DFT results

With r²SCAN, we obtain for Hg2Mn2OF6 [Fd-3m] a volume of 14 Å³/atom.
With r2SCAN+U, we obtain for triclinic Ti8O11 [P1, triclinic] an energy of formation of -3.0 eV/atom.
With r²SCAN, we obtain for rhombohedral Be7BAs3 [R3m, rhombohedral] a volume of 12 Å³/atom.
Calculations on orthorhombic lutetium oxide hydroxide (LuO(OH)) [Pmn2_1, orthorhombic] with r²SCAN yield a density of 7.94 g/cm³ and a cohesive energy of 5.90 eV/atom.
With r2SCANh, we obtain for orthorhombic CdCuO2Br [Cmcm, orthorhombic] a calculated least direct gap of 1.68 eV and a density of 5.88 g/cm³.
Calculations on K2TlReO6 [Fm-3m] with r²SCAN yield a net moment of 0.0 μB/atom.
Calculations on cubic RbCsSe [F-43m, cubic] with PBE yield a net moment of 0.0 μB/atom.
With r2SCAN+rVV10, we obtain for rhombohedral UCsS3 [R-3, rhombohedral] a density of 4.65 g/cm³, an energy above competing phases of 17 meV/atom and a cohesive energy of 4.82 eV/atom.
Calculations on orthorhombic MgRb2SiS4 [Fddd, orthorhombic] with r2SCAN+rVV10 yield an energy of formation of -1.4 eV/atom.
With r²SCAN, we obtain for rhombohedral PtPbF6 [R-3m, rhombohedral] a calculated gap's slope with the logarithm of the volume of 0.75 eV, a gap's slope with pressure of -11.2 meV per GPa and a calculated least direct gap's slope with the logarithm of the volume of -1.18 eV.
Calculations on hexagonal Al3Pt2Sm [P6/mmm, hexagonal] with PBE yield a volume of 18 Å³/atom.
With r²SCAN, we obtain for monoclinic TiZrSe2 [P2_1/m, monoclinic] a density of 6.42 g/cm³, an energy above competing phases of 56 meV/atom, a cohesive energy of 5.22 eV/atom and a states at Fermi level of 0.36 per eV per atom.